DFT results

crystal & symmetry & system & functional & remark & result \\
\hline
Ti$_2$Cd & #194 & - & DFT-r2SCAN & - & density of states within about 0.2 eV of the Fermi level 0.495 states/eV per atom; spin polarisation near the Fermi level 31.94 %; shear modulus (Hill average) 51.98 GPa; Young's modulus (Hill average) 133.7 GPa; elastic constant C11 188.8 GPa; elastic constant C12 88.64 GPa \\
Cs$_2$LiVI$_6$ & #164 & [0001] axis strained uniaxially by +3% & LAK & - & density of states within about 0.2 eV of the Fermi level 0.713 states/eV per atom; spin polarisation near the Fermi level 99.73 %; largest spin moment on one atom 2.067 μB \\
Mn$_2$Fe$_3$Pt$_2$Ni & #25 & 9 GPa & DFT-HSE06 & not the ground state; doubtful: it relaxed to a cell whose proportions differ from the given one's by over 8% & density of states within about 0.2 eV of the Fermi level 0.226 states/eV per atom; spin polarisation near the Fermi level -13.60 %; largest spin moment on one atom 4.156 μB \\
HgSnSTe & P4/mmm & on the lattice of PbSnSTe & DFT-PBEsol & - & density of states within about 0.2 eV of the Fermi level 0.311 states/eV per atom; mean Fermi velocity 7.186 10⁵ m/s \\
Co$_8$Pt & #139 & cell parameters taken from Co$_8$Ni & r²SCAN+rVV10 & - & density of states within about 0.2 eV of the Fermi level 0.774 states/eV per atom; spin polarisation near the Fermi level -66.98 %; largest spin moment on one atom 1.915 μB \\
RuPd$_4$NiSi$_3$ & #38 & - & HISS & - & density of states within about 0.2 eV of the Fermi level 0.291 states/eV per atom \\
CaLaRu4Ge4 & P4/mmm & on the lattice of CaLaCo4Ge4 & DFT-HSE06 & - & density of states within about 0.2 eV of the Fermi level 0.517 states/eV per atom \\
Pt$_7$Pd & #225 & 12 GPa & DFT-r2SCAN & - & density of states within about 0.2 eV of the Fermi level 1.709 states/eV per atom \\
Co2PtNi3 & P3m1 & -3.6% biaxial strain in the (0001) plane, other dimensions held & DFT-PBEsol & - & density of states within about 0.2 eV of the Fermi level 1.121 states/eV per atom; spin polarisation near the Fermi level -69.06 %; largest spin moment on one atom 1.682 μB; orbital moment of the most magnetic element 0.067 μB; energy relative to the unstrained cell 62.02 meV/atom; mean in-plane stress, positive in tension -26.49 GPa \\
C15 UAl$_2$ & - & - & DFT-HSE06 & - & density of states within about 0.2 eV of the Fermi level 0.333 states/eV per atom; spin polarisation near the Fermi level -24.88 %; largest spin moment on one atom 2.574 μB \\
BaScB$_2$O$_6$ & #148 & - & SCAN & - & density of states within about 0.2 eV of the Fermi level 0.498 states/eV per atom \\
MgCo6GaC2 & Fm-3m & - & BEEF-vdW & - & density of states within about 0.2 eV of the Fermi level 0.644 states/eV per atom; spin polarisation near the Fermi level -42.40 %; largest spin moment on one atom 0.214 μB \\